Simulation summary

| Compound | Space group | System | Functional | Remark | Result | lab value |
|---|---|---|---|---|---|---|
| tetragonal RbK₂NbO₄(100) surface | I4̄2m | 8.9 Å film | HISS | - | computed minimum direct band gap 4.521 eV | - |
| In3AlP4 | R-3m | (11-20) surface, 9.5 Å film | MS-PBEl | doubtful: it includes the strain energy of another functional's geometry | γ_surf 0.5 J/m2 | - |
| tetragonal Ir₃NiSi₂ | P4̄m2 | - | DFT (LDA) | - | density of states within about 0.4 eV of the Fermi energy 0.642 states/eV per atom | - |
| PdF4 | Cmce | sheet, 2 layers | r2SCAN+D3(BJ)-ATM | - | computed band-gap energy 0.0 eV | - |
| rhombohedral Co₄NiCu₃ | R3̄m | point defect Fe_{Co} (next to 6 Co and 6 Cu), 1 in 16 | DFT-PBEsol | - | unit-cell parameter a 4.957 Å; c-axis length 12.13 Å; ⟨dNN⟩ (dopant site, 12-fold coordination) 2.484 Å; relative change in volume per atom 0.197 % | - |
| hexagonal Co₃Si | P6₃/mmc | point defect Cd_{Co}, 1 in 18 | DFT-PBEsol | - | energy of substitution 2.4 eV | - |
| Co3Pd | I4/mmm | - | DFT-PBEsol | - | density of states within about 0.2 eV of the Fermi energy 1.045 states/eV per atom; average vF 3.175 10⁵ m/s; spin polarisation near the Fermi level -72.63 %; largest single-site spin moment (m_max) 1.777 μB | - |
| LaGaOSe2 | Pca21 | neutral O vacancy, 40-atom cell, from the pure elements | SevenNet-l3i5 (machine-learned potential) | - | formation energy E_f 4.4 eV | - |
| monoclinic Hf₄SSe₆Te | Cm | 2D slab, 1 layer | r2SCAN+D3(BJ) | - | electron affinity (EA) 4.9 eV | - |
| tetragonal FrLiPo(100) surface | P4/nmm | 15.4 Å film | HSE12s+SOC | - | electron affinity (EA) 2.2 eV | - |
| triclinic Mg₂CdHgSe₄ | P1 | point defect Sb_{Hg}, 1 in 4 | DFT-r2SCAN | - | unit-cell parameter a 4.299 Å; lattice parameter b 7.417 Å; c-axis length 7.456 Å; ⟨dNN⟩ (dopant site, 4-fold coordination) 2.905 Å; relative change in volume per atom 1.180 % | - |
| hexagonal Ti₂MoC₂Si | P6₃mc | point defect Si_{C}⁰ (next to 3 Mo and 3 Ti), 48-atom cell | MS-PBEl | - | density of states within about 0.4 eV of the Fermi energy 0.316 states/eV per atom | - |
| trigonal SbTeCl | P3m1 | 2D slab, 1 layer | PET-OMAD-S+D3(BJ) (machine-learned potential) | - | cleavage energy Ecl 0.5 J/m2 | - |
| tetragonal ZrIrIn₅ | P4/mmm | - | DFT-HSE06 | - | density of states within about 0.4 eV of the Fermi energy 0.348 states/eV per atom | - |
| orthorhombic TiCo₆Al₅(010) surface | Cmmm | 12.0 Å film | DFT-PBEsol | - | γ_surf 2.2 J/m2 | - |
| HfTa3C2 | P-3m1 | - | HISS | - | density of states within about 0.4 eV of the Fermi energy 0.291 states/eV per atom; GH 183.7 GPa; aggregate Young's modulus Y (VRH) 444.8 GPa; elastic stiffness coefficient c11 546.9 GPa; elastic stiffness coefficient c12 111.4 GPa; elastic stiffness coefficient c13 115.5 GPa | - |
| tetragonal Mg₄Rh₅Ge(110) surface | P4/mmm | 8.6 Å film | vdW-DF3-opt2 | doubtful: it includes the strain energy of another functional's geometry | γ_surf 1.7 J/m2 | - |
| tetragonal LaAg₄Al₂ | I4/mmm | - | MACE-MPA-0 (machine-learned potential) | without LO-TO splitting | highest optical phonon frequency at Γ 316 cm⁻¹ | - |
| HfZrSn2S8 | C2/m | As substituting for S (next to 1 Hf, 1 Sn and 1 Zr), 1 in 32 | DFT-HSE06 | - | energy of substitution 2.5 eV | - |
| La2Pt4Al3Sn | P-4m2 | Zn substituting for Al (4-fold site), 6.67% Zn | r2SCAN-L | - | density of states within about 0.4 eV of the Fermi energy 0.585 states/eV per atom | - |
| A-gadolinia | - | point defect S_{O} (4-fold site), 1 in 18 | DFT-HSE06 | - | computed largest spacing between adjacent energy levels near the Fermi level 4.467 eV; computed energy gap between occupied and unoccupied states 4.467 eV; net μ_spin per cell 84 μB; largest single-site spin moment (m_max) 6.944 μB | undoped Gd2O3 (Ia-3): band gap 5.2 eV |
| Cs2CoS2F | P-3m1 | - | DFT-r2SCAN | - | unit-cell parameter a 3.674 Å; c-axis length 11.34 Å | - |
| WMoRh2Co4 | Amm2 | Fe substituting for Mo, 1 in 4 | HSEsol | - | density of states within about 0.4 eV of the Fermi energy 0.414 states/eV per atom; spin polarisation near the Fermi level -2.07 %; net μ_spin per cell 23.93 μB; largest single-site spin moment (m_max) 3.439 μB | - |
| ScTaO4 | Pmn21 | - | DFT-r2SCAN | doubtful | harmonic average of the effective mass of holes over crystal directions 4.165 mₑ | - |